Relaxed structures from a DFT study of these cases:
- a Ga dangling bond (backed by two As and one O) with Ge in place of the Ga near the interface of Al2O3 on Ga-terminated GaAs(001)
- a Ga dangling bond (backed by two As and one O) near the interface of Al2O3 on Ga-terminated GaAs(001)

They can include metastable forms and reference structures, such as a clean host or a free molecule. Learned potentials proposed many of the starting structures, and made any amorphous part.

A periodic cell (Al56As48Ga55GeHO95, charge +1, net moment 1 μB), relaxed in r2SCAN:
256
Lattice="11.3358 0 0 0 11.3358 0 -0.0466 0.1965 31.2178" pbc="T T T"
Ga 8.668 8.695 0.17
Ga 2.575 8.815 0.244
Ga 8.166 2.738 0.267
O 1.744 4.091 0.259
Ga 5.796 5.496 0.33
Ga 0.133 11.25 0.32
Ga 5.272 0.467 0.501
Ga 2.869 2.903 0.993
As 9.819 4.286 1.391
As 1.264 7.145 1.482
As 7.066 7.261 1.489
As 4.106 10.05 1.713
As 9.899 10.055 1.747
As 1.342 1.329 1.919
As 6.971 1.455 1.884
As 4.376 4.438 1.966
Ga 8.464 5.736 2.919
Ga 11.227 2.961 2.995
Ga 2.7 5.839 3.044
Ga 5.615 8.6 3.007
Ga 11.303 8.53 3.056
Ga 8.456 0.039 3.204
Ga 5.71 2.963 3.338
Ga 2.79 11.344 3.301
As 9.856 1.557 4.515
As 1.336 4.343 4.456
As 9.856 7.12 4.45
As 4.172 7.221 4.471
As 7.007 9.951 4.538
As 4.211 1.503 4.619
As 7.144 4.43 4.577
As 1.33 9.919 4.591
Ga 11.269 0.095 5.917
Ga 2.747 2.943 5.94
Ga 11.278 5.746 5.904
Ga 5.602 5.8 5.901
Ga 8.454 8.531 5.912
Ga 5.635 0.072 5.985
Ga 8.486 2.95 5.977
Ga 2.795 8.572 5.979
As 4.199 4.361 7.33
As 9.862 9.992 7.324
As 1.35 1.496 7.361
As 7.054 1.52 7.367
As 9.895 4.348 7.384
As 1.36 7.151 7.359
As 7.021 7.167 7.37
As 4.202 10 7.387
Ga 8.474 0.083 8.749
Ga 2.779 0.081 8.782
Ga 5.608 2.934 8.758
Ga 11.279 2.91 8.783
Ga 8.445 5.744 8.777
Ga 2.793 5.76 8.763
Ga 5.624 8.596 8.792
Ga 11.292 8.599 8.762
As 4.209 1.498 10.181
As 9.868 1.48 10.209
As 1.375 4.333 10.159
As 7.028 4.33 10.21
As 4.191 7.189 10.203
As 9.86 7.184 10.177
As 1.371 10 10.226
As 7.062 10.026 10.177
Ga 5.654 0.093 11.59
Ga 11.3 0.095 11.644
Ga 2.761 2.905 11.556
Ga 8.419 2.867 11.619
Ga 5.62 5.786 11.6
Ga 11.308 5.768 11.551
Ga 8.462 8.613 11.594
Ga 2.789 8.584 11.665
As 4.162 4.338 12.936
As 9.899 4.314 12.935
As 1.393 1.532 13.049
As 7.005 7.255 13.025
As 4.268 10.031 13.036
As 7.01 1.469 13.111
As 1.352 7.124 13.057
As 9.894 9.978 13.052
Ga 8.513 5.8 14.238
Ga 2.898 0.158 14.423
Ga 5.472 2.936 14.393
Ga 11.301 2.988 14.433
Ga 2.788 5.662 14.434
Ga -0.008 8.59 14.489
Ga 8.455 11.322 14.491
Ga 5.605 8.624 14.567
As 6.986 4.454 15.579
As 9.893 1.498 15.792
As 9.862 7.052 15.826
As 1.595 9.974 15.775
As 3.991 7.226 15.862
As 4.132 1.632 15.982
As 1.378 4.309 15.969
As 7.099 9.967 16.09
Ga 8.251 2.894 16.884
Ga 0.24 0.201 16.98
Ge 5.609 5.859 17.075
Ga 5.822 0.406 17.231
Ga 0.188 5.983 17.324
Ga 8.245 8.06 17.323
Ga 2.42 2.706 17.601
Ga 2.618 8.644 17.719
O 7.014 1.784 17.863
O 6.661 7.163 17.898
O 0.906 7.694 17.911
O 1.312 1.236 18.194
O 8.709 3.718 18.441
O 11.184 10.408 18.426
O 4.324 8.421 18.595
O 4.784 11.269 18.698
Al 11.096 8.705 18.82
O 11.266 5.092 18.923
O 9.418 8.008 18.86
O 2.937 3.885 18.955
O 2.338 9.986 19.231
Al 7.548 2.43 19.483
Al 5.79 7.638 19.542
Al 1.124 11.293 19.567
Al 10.035 3.882 19.668
Al 4.065 9.769 19.773
O 6.363 3.786 20.018
Al 5.21 0.803 20.134
Al 4.376 4.016 20.131
Al 1.373 4.77 20.147
O 4.885 6.025 20.14
O 6.924 0.778 20.307
O 9.143 2.311 20.286
O 0.368 3.173 20.333
O 1.875 6.609 20.287
O 7.314 6.906 20.364
O 6.098 9.335 20.365
Al 8.858 7.686 20.582
O -0.02 8.604 20.592
O 4.356 2.231 20.749
O 9.035 4.916 20.843
Al 7.225 5.191 20.781
O 10.896 11.284 20.768
O 1.86 0.879 21.008
Al 3.466 6.684 21.028
O 3.912 8.419 21.116
O 8.733 9.366 21.11
Al 7.335 10.507 21.188
O 4.288 11.007 21.191
Al 9.739 1.133 21.347
O 3.051 4.645 21.274
Al 0.56 7.079 21.417
O 0.294 5.294 21.648
Al 10.398 9.807 21.596
Al 0.903 2.212 21.669
Al 3.38 1.171 21.854
O 9.871 7.131 22.042
O 8.565 0.247 22.215
Al 5.015 9.277 22.267
Al 9.976 5.259 22.394
O 6.735 5.193 22.493
O 10.766 1.861 22.608
O 2.17 2.729 22.826
O 6.468 10.325 22.821
O 3.543 6.556 22.896
Al 2.967 4.473 23.042
O 1.042 7.675 23.024
O 6.043 7.867 23.023
O 6.662 2.103 23.253
O 9.008 3.851 23.296
Al 5.383 6.183 23.328
O 10.751 9.688 23.324
O 3.987 0.826 23.476
Al 7.218 3.789 23.499
O 4.621 4.374 23.614
O 3.706 9.391 23.59
Al 7.659 0.34 23.752
Al 10.636 7.615 23.839
Al 2.633 7.905 23.81
Al 9.836 2.459 23.999
O 10.626 5.818 24.023
Al 7.147 8.843 24.09
O 1.485 0.68 24.284
Al 5.337 1.605 24.285
Al 0.375 10.66 24.482
Al 3.073 10.88 24.477
Al 1.532 2.563 24.626
O 2.018 4.438 24.564
O 8.248 10.18 24.554
O 8.768 7.802 24.679
O 8.759 1.388 24.83
O 11.152 3.083 24.957
O 1.757 9.675 25.026
O 6.812 4.213 25.145
O 5.289 6.284 25.076
O 6.424 0.485 25.208
Al 5.002 4.448 25.41
Al 10.866 4.803 25.404
O 4.676 2.64 25.517
O 2.317 7.172 25.479
Al 9.472 9.38 25.516
O 11.011 8.164 25.577
O 6.108 8.95 25.615
O 10.601 10.773 25.831
Al 2.239 5.451 26.033
O 3.985 11.383 25.95
Al 1.325 8.452 26.249
O 9.384 5.128 26.328
Al 5.847 7.33 26.344
Al 7.796 1.143 26.421
O 2.027 2.299 26.382
Al 5.651 10.516 26.384
Al 8.956 7.088 26.511
Al 3.704 1.723 26.614
O 3.752 4.853 26.647
Al 7.6 4.563 26.71
O 0.618 5.23 26.744
O 7.331 6.497 26.814
O 7.924 2.777 27.032
O 8.861 8.899 27.101
O 4.607 7.224 27.585
Al 10.543 11.087 27.562
O 6.69 11.483 27.611
O 9.08 0.686 27.802
Al 0.863 2.294 27.786
O 6.046 4.518 27.792
O 2.088 9.006 27.765
O 4.832 9.827 27.858
O 0.706 0.548 28.026
O 10.674 3.157 27.992
O 9.942 6.909 28.001
Al 10.397 5.167 28.109
O 4.351 1.668 28.228
Al 4.503 5.529 28.264
Al 9.013 2.646 28.428
Al 3.745 8.525 28.402
O 11.007 9.689 28.506
O 8.624 4.507 28.744
Al 9.653 8.542 28.772
Al 4.821 11.3 28.788
Al 1.423 10.343 28.927
O 1.863 2.834 29.131
O 3.017 5.389 29.103
Al 7.691 11.449 29.225
Al 6.946 4.846 29.289
O 3.02 11.284 29.305
Al 3.138 1.714 29.547
O 0.094 5.337 29.592
O 5.675 6.019 29.732
O 8.428 9.837 29.716
Al 1.712 4.575 29.801
O 8.283 1.842 29.878
O 3.522 8.476 30.081
O 6.01 11.442 30.091
H 10.778 0.953 30.402
O 9.786 7.721 30.476
O 1.169 10.13 30.71
O 6.906 4.217 30.927
O 3.947 1.968 31.066
Ga 10.858 6.256 31.148

A periodic cell (Al56As48Ga55GeHO95, charge +2), relaxed in r2SCAN:
256
Lattice="11.3358 0 0 0 11.3358 0 -0.0466 0.1965 31.2178" pbc="T T T"
Ga 8.652 8.695 0.174
Ga 8.153 2.732 0.264
O 1.742 4.096 0.263
Ga 5.781 5.486 0.333
Ga 2.561 8.812 0.251
Ga 0.117 11.245 0.326
Ga 5.259 0.464 0.503
Ga 2.858 2.9 0.995
As 9.805 4.28 1.394
As 1.252 7.139 1.485
As 7.052 7.254 1.488
As 4.094 10.046 1.717
As 9.886 10.049 1.753
As 1.33 1.326 1.919
As 6.961 1.45 1.885
As 4.365 4.431 1.972
Ga 8.45 5.731 2.917
Ga 11.215 2.956 2.993
Ga 2.688 5.832 3.042
Ga 5.603 8.593 3.005
Ga 11.291 8.524 3.055
Ga 8.444 0.034 3.204
Ga 5.7 2.956 3.338
Ga 2.777 11.34 3.301
As 9.847 1.55 4.516
As 1.326 4.335 4.458
As 9.845 7.113 4.451
As 4.162 7.211 4.473
As 6.996 9.944 4.538
As 4.201 1.496 4.62
As 7.132 4.424 4.58
As 1.319 9.913 4.592
Ga 11.259 0.088 5.914
Ga 2.736 2.934 5.937
Ga 11.268 5.739 5.898
Ga 5.592 5.792 5.9
Ga 8.444 8.524 5.908
Ga 5.625 0.064 5.98
Ga 8.477 2.944 5.971
Ga 2.786 8.564 5.972
As 4.188 4.349 7.336
As 9.854 9.985 7.327
As 1.342 1.487 7.364
As 7.046 1.511 7.366
As 9.886 4.34 7.381
As 1.352 7.143 7.357
As 7.013 7.16 7.372
As 4.194 9.99 7.384
Ga 8.467 0.079 8.744
Ga 2.771 0.066 8.772
Ga 5.602 2.921 8.752
Ga 11.268 2.902 8.776
Ga 2.781 5.75 8.758
Ga 8.44 5.736 8.767
Ga 5.618 8.591 8.784
Ga 11.287 8.591 8.754
As 4.204 1.476 10.18
As 9.862 1.474 10.213
As 1.359 4.323 10.162
As 7.024 4.322 10.205
As 4.184 7.181 10.197
As 9.858 7.174 10.175
As 1.365 9.991 10.228
As 7.058 10.02 10.178
Ga 2.748 2.881 11.536
Ga 5.654 0.08 11.592
Ga 11.297 0.09 11.639
Ga 8.41 2.863 11.611
Ga 5.617 5.78 11.58
Ga 11.297 5.761 11.552
Ga 8.473 8.614 11.579
Ga 2.779 8.565 11.653
As 4.158 4.319 12.904
As 9.884 4.304 12.948
As 7.011 7.251 13.01
As 4.254 10.012 13.042
As 1.393 1.518 13.052
As 7.009 1.464 13.118
As 1.349 7.112 13.063
As 9.897 9.97 13.055
Ga 8.53 5.83 14.236
Ga 2.897 0.149 14.434
Ga 5.429 2.908 14.368
Ga 11.309 2.984 14.428
Ga 2.772 5.604 14.4
Ga -0.009 8.583 14.492
Ga 5.649 8.643 14.545
Ga 8.458 11.314 14.486
As 6.982 4.415 15.571
As 9.906 1.486 15.781
As 9.857 7.069 15.848
As 3.925 7.224 15.833
As 1.592 9.966 15.789
As 4.119 1.634 15.985
As 1.369 4.305 15.979
As 7.095 9.982 16.107
Ge 5.748 6.093 16.772
Ga 8.301 2.883 16.899
Ga 0.241 0.196 16.998
Ga 5.831 0.443 17.23
Ga 0.188 5.993 17.331
Ga 8.261 8.113 17.352
Ga 2.408 2.702 17.616
O 7.041 1.8 17.85
Ga 2.556 8.726 17.796
O 6.665 7.152 17.882
O 0.89 7.709 17.935
O 1.31 1.228 18.208
O 8.721 3.748 18.432
O 11.199 10.395 18.441
O 4.312 8.477 18.503
O 4.766 11.358 18.69
O 11.269 5.107 18.927
O 9.394 8.003 18.89
Al 11.066 8.7 18.852
O 2.936 3.884 18.952
O 2.369 10.005 19.285
Al 7.548 2.447 19.484
Al 5.692 7.681 19.609
Al 1.118 11.294 19.597
Al 10.031 3.908 19.677
Al 4.162 9.835 19.707
O 6.354 3.787 19.994
Al 4.359 4.027 20.13
O 4.835 5.956 20.058
Al 5.212 0.85 20.153
Al 1.355 4.787 20.163
O 6.168 9.437 20.173
O 6.925 0.831 20.3
O 9.148 2.337 20.28
O 0.37 3.187 20.34
O 1.873 6.639 20.309
O 7.234 6.932 20.374
Al 8.798 7.687 20.609
O -0.025 8.62 20.612
O 4.338 2.251 20.779
O 9.003 4.955 20.826
Al 7.187 5.201 20.768
O 10.883 11.292 20.769
O 1.851 0.881 21.022
Al 3.471 6.637 21.029
O 4.168 8.325 21.001
O 8.719 9.372 21.114
Al 7.329 10.528 21.143
O 4.301 11.003 21.178
Al 9.73 1.15 21.343
O 3.022 4.655 21.288
Al 0.543 7.092 21.428
O 0.256 5.314 21.633
Al 10.375 9.819 21.609
Al 0.894 2.218 21.677
Al 3.37 1.164 21.862
O 9.83 7.143 22.053
O 8.554 0.257 22.197
Al 5.01 9.277 22.31
Al 9.942 5.273 22.394
O 6.696 5.193 22.479
O 10.754 1.873 22.606
O 2.16 2.722 22.838
O 6.457 10.326 22.777
O 3.54 6.596 22.885
O 1.016 7.67 23.036
O 6.045 7.872 23.041
Al 2.944 4.448 23.058
O 6.635 2.104 23.246
O 8.981 3.853 23.274
Al 5.364 6.189 23.348
O 10.737 9.691 23.33
O 3.979 0.808 23.474
Al 7.189 3.79 23.491
O 3.654 9.386 23.534
O 4.595 4.392 23.625
Al 7.646 0.335 23.738
Al 10.608 7.613 23.849
Al 2.595 7.901 23.834
Al 9.812 2.467 23.994
O 10.602 5.815 24.021
Al 7.157 8.821 24.111
O 1.471 0.672 24.288
Al 5.323 1.594 24.289
O 8.24 10.176 24.54
Al 0.362 10.652 24.491
Al 3.051 10.879 24.474
Al 1.506 2.559 24.64
O 1.99 4.438 24.57
O 8.752 7.799 24.686
O 8.741 1.386 24.816
O 11.126 3.084 24.957
O 1.75 9.657 25.022
O 6.796 4.219 25.139
O 5.269 6.289 25.091
O 6.412 0.473 25.197
Al 4.989 4.446 25.424
Al 10.847 4.805 25.407
O 4.656 2.635 25.513
O 2.297 7.165 25.492
Al 9.458 9.384 25.527
O 10.993 8.166 25.582
O 6.095 8.95 25.617
O 10.589 10.772 25.838
O 3.97 11.377 25.942
Al 2.218 5.444 26.048
O 9.365 5.133 26.326
Al 1.304 8.447 26.265
Al 7.785 1.139 26.415
O 2.007 2.295 26.386
Al 5.831 7.333 26.358
Al 5.64 10.515 26.391
Al 8.939 7.086 26.524
Al 3.686 1.718 26.614
O 3.732 4.844 26.65
Al 7.585 4.562 26.71
O 0.595 5.229 26.749
O 7.314 6.498 26.821
O 7.909 2.775 27.02
O 8.842 8.898 27.104
O 4.589 7.223 27.591
Al 10.53 11.09 27.57
O 6.683 11.479 27.603
O 9.069 0.689 27.798
Al 0.846 2.294 27.797
O 6.023 4.515 27.782
O 2.071 9.006 27.772
O 4.813 9.826 27.859
O 0.693 0.548 28.035
O 10.656 3.157 27.995
O 9.927 6.909 28.009
Al 10.378 5.164 28.116
O 4.331 1.657 28.228
Al 4.478 5.528 28.267
Al 8.994 2.641 28.422
Al 3.728 8.522 28.409
O 10.992 9.687 28.508
O 8.598 4.503 28.734
Al 9.636 8.542 28.781
Al 4.793 11.29 28.801
Al 1.405 10.341 28.938
O 1.849 2.837 29.136
O 2.976 5.408 29.084
Al 7.672 11.446 29.224
Al 6.92 4.834 29.285
O 3 11.282 29.318
Al 3.121 1.713 29.552
O 0.07 5.33 29.601
O 5.643 5.998 29.734
O 8.413 9.836 29.719
Al 1.692 4.579 29.805
O 8.264 1.84 29.874
O 3.512 8.481 30.089
O 5.993 11.438 30.09
H 10.761 0.948 30.407
O 9.771 7.721 30.483
O 1.15 10.122 30.719
O 6.894 4.213 30.926
O 3.937 1.967 31.068
Ga 10.839 6.255 31.154

A periodic cell (Al56As48Ga55GeHO95, charge +2), relaxed in HSE06:
256
Lattice="11.3358 0 0 0 11.3358 0 -0.0466 0.1965 31.2178" pbc="T T T"
O 1.768 4.103 0.24
Ga 8.666 8.695 0.164
Ga 2.567 8.816 0.241
Ga 8.165 2.736 0.253
Ga 5.8 5.482 0.327
Ga 0.13 11.247 0.325
Ga 5.266 0.466 0.49
Ga 2.87 2.903 0.978
As 9.815 4.282 1.391
As 1.259 7.14 1.479
As 7.067 7.255 1.483
As 4.104 10.047 1.711
As 9.897 10.047 1.75
As 1.343 1.331 1.918
As 6.97 1.453 1.876
As 4.38 4.431 1.969
Ga 8.463 5.734 2.914
Ga 11.225 2.96 2.991
Ga 2.698 5.834 3.034
Ga 5.615 8.594 2.998
Ga 11.302 8.523 3.055
Ga 8.455 0.036 3.197
Ga 5.712 2.956 3.337
Ga 2.791 11.343 3.299
As 9.858 1.552 4.511
As 1.339 4.337 4.455
As 9.856 7.113 4.45
As 4.174 7.213 4.465
As 7.007 9.945 4.534
As 4.215 1.497 4.621
As 7.147 4.427 4.576
As 1.331 9.914 4.589
Ga 11.272 0.091 5.91
Ga 2.748 2.937 5.935
Ga 11.282 5.74 5.898
Ga 5.603 5.794 5.895
Ga 8.457 8.527 5.906
Ga 5.64 0.064 5.979
Ga 8.49 2.945 5.97
Ga 2.801 8.565 5.97
As 4.204 4.351 7.332
As 9.868 9.987 7.326
As 1.355 1.488 7.363
As 7.061 1.513 7.367
As 9.901 4.341 7.381
As 1.367 7.144 7.357
As 7.026 7.162 7.369
As 4.209 9.99 7.384
Ga 8.482 0.08 8.746
Ga 2.785 0.068 8.773
Ga 5.615 2.924 8.752
Ga 11.282 2.902 8.778
Ga 2.797 5.749 8.759
Ga 8.454 5.738 8.766
Ga 5.633 8.592 8.786
Ga 11.302 8.594 8.754
As 4.22 1.479 10.181
As 9.878 1.474 10.217
As 1.377 4.324 10.164
As 7.04 4.322 10.207
As 4.199 7.181 10.2
As 9.874 7.175 10.174
As 1.381 9.992 10.231
As 7.073 10.021 10.182
Ga 2.762 2.879 11.541
Ga 5.668 0.085 11.594
Ga 11.315 0.09 11.643
Ga 8.425 2.863 11.614
Ga 5.636 5.782 11.583
Ga 11.313 5.762 11.551
Ga 8.489 8.614 11.581
Ga 2.793 8.564 11.657
As 4.174 4.319 12.907
As 9.905 4.304 12.949
As 7.032 7.251 13.016
As 4.27 10.014 13.043
As 1.41 1.516 13.064
As 7.025 1.466 13.126
As 1.364 7.11 13.069
As 9.915 9.969 13.06
Ga 8.551 5.825 14.24
Ga 2.914 0.143 14.444
Ga 5.438 2.905 14.374
Ga -0.008 2.989 14.437
Ga 2.787 5.602 14.402
Ga 0.005 8.578 14.499
Ga 5.666 8.652 14.54
Ga 8.476 11.315 14.487
As 7.002 4.41 15.575
As 9.922 1.488 15.787
As 3.938 7.234 15.832
As 1.607 9.956 15.803
As 9.874 7.067 15.859
As 4.134 1.63 15.996
As 1.389 4.307 15.991
As 7.114 9.984 16.108
Ge 5.791 6.138 16.717
Ga 8.315 2.876 16.921
Ga 0.258 0.196 17.009
Ga 5.852 0.442 17.243
Ga 0.203 5.992 17.348
Ga 8.271 8.117 17.356
Ga 2.427 2.697 17.627
Ga 2.56 8.733 17.82
O 7.058 1.794 17.867
O 6.677 7.147 17.875
O 0.9 7.71 17.954
O 1.326 1.224 18.214
O 8.731 3.736 18.454
O 4.318 8.475 18.518
O 11.216 10.395 18.453
O 4.792 11.351 18.702
O 11.277 5.097 18.936
O 9.398 8.014 18.894
Al 11.071 8.702 18.862
O 2.962 3.872 18.956
O 2.385 10.009 19.297
Al 7.56 2.45 19.5
Al 5.675 7.676 19.644
Al 1.13 11.292 19.604
Al 10.036 3.909 19.699
Al 4.178 9.836 19.717
O 6.36 3.782 20.006
Al 4.364 4.017 20.14
O 4.841 5.941 20.08
Al 5.227 0.843 20.166
Al 1.346 4.789 20.186
O 6.162 9.435 20.211
O 6.937 0.827 20.314
O 9.156 2.336 20.301
O 1.878 6.628 20.328
O 0.375 3.189 20.358
O 7.235 6.932 20.375
Al 8.799 7.69 20.61
O -0.021 8.616 20.618
O 4.349 2.243 20.785
O 8.999 4.96 20.834
Al 7.182 5.202 20.775
O 10.892 11.287 20.781
O 1.856 0.882 21.028
Al 3.475 6.617 21.047
O 4.189 8.3 21.003
O 8.724 9.375 21.112
Al 7.337 10.529 21.163
O 4.306 11.001 21.182
O 3.024 4.646 21.301
Al 9.738 1.143 21.354
Al 0.542 7.091 21.437
O 0.243 5.319 21.635
Al 10.378 9.812 21.615
Al 0.899 2.212 21.687
Al 3.378 1.158 21.862
O 9.831 7.15 22.055
O 8.563 0.25 22.208
Al 5.032 9.26 22.308
Al 9.935 5.282 22.4
O 6.699 5.19 22.486
O 10.758 1.869 22.613
O 2.164 2.716 22.847
O 6.469 10.319 22.791
O 3.549 6.593 22.896
O 1.023 7.669 23.038
Al 2.958 4.435 23.07
O 6.06 7.868 23.053
O 6.644 2.103 23.259
O 8.984 3.855 23.28
O 10.742 9.682 23.335
Al 5.372 6.186 23.36
O 3.988 0.808 23.471
Al 7.193 3.789 23.499
O 3.666 9.38 23.523
O 4.606 4.395 23.635
Al 7.658 0.333 23.749
Al 2.602 7.903 23.834
Al 10.618 7.618 23.851
Al 9.815 2.47 23.994
O 10.603 5.821 24.019
Al 7.166 8.824 24.124
O 1.481 0.658 24.284
Al 5.331 1.588 24.296
Al 0.375 10.637 24.493
Al 3.065 10.874 24.463
Al 1.508 2.55 24.64
O 1.995 4.43 24.571
O 8.249 10.175 24.551
O 8.765 7.803 24.693
O 8.751 1.385 24.819
O 11.132 3.085 24.951
O 1.769 9.647 25.009
O 6.808 4.219 25.145
O 5.287 6.287 25.099
O 6.424 0.471 25.201
Al 5.006 4.446 25.435
Al 10.857 4.806 25.4
O 4.662 2.633 25.512
O 2.302 7.162 25.489
Al 9.473 9.38 25.527
O 11.008 8.17 25.578
O 6.108 8.947 25.626
O 10.606 10.766 25.84
O 3.986 11.375 25.928
Al 2.225 5.44 26.044
O 9.379 5.134 26.322
Al 1.316 8.446 26.259
Al 7.795 1.135 26.416
O 2.009 2.281 26.381
Al 5.848 7.329 26.364
Al 5.652 10.515 26.39
Al 8.951 7.086 26.525
Al 3.69 1.71 26.605
O 3.74 4.848 26.642
Al 7.601 4.562 26.715
O 0.603 5.225 26.739
O 7.33 6.498 26.825
O 7.914 2.769 27.016
O 8.862 8.895 27.106
O 4.601 7.23 27.592
Al 10.536 11.082 27.571
O 6.694 11.476 27.6
O 9.076 0.685 27.791
Al 0.849 2.289 27.794
O 6.023 4.519 27.767
O 2.079 9.011 27.761
O 4.82 9.831 27.852
O 0.693 0.546 28.037
O 10.661 3.155 27.99
O 9.94 6.906 28.004
Al 10.387 5.161 28.101
O 4.335 1.652 28.216
Al 4.478 5.534 28.259
Al 8.999 2.641 28.413
Al 3.734 8.529 28.401
O 11.004 9.684 28.509
O 8.592 4.502 28.707
Al 9.652 8.538 28.777
Al 4.801 11.293 28.792
Al 1.414 10.341 28.933
O 1.859 2.836 29.122
O 2.967 5.415 29.053
Al 7.682 11.446 29.216
Al 6.918 4.831 29.269
O 3.008 11.283 29.304
Al 3.126 1.709 29.539
O 0.071 5.322 29.592
O 5.637 5.981 29.729
O 8.422 9.838 29.715
Al 1.698 4.58 29.785
O 8.28 1.841 29.866
O 3.511 8.489 30.075
O 6.002 11.441 30.079
H 10.767 0.958 30.411
O 9.78 7.719 30.474
O 1.165 10.132 30.712
O 6.917 4.222 30.912
O 3.939 1.962 31.054
Ga 10.849 6.252 31.143
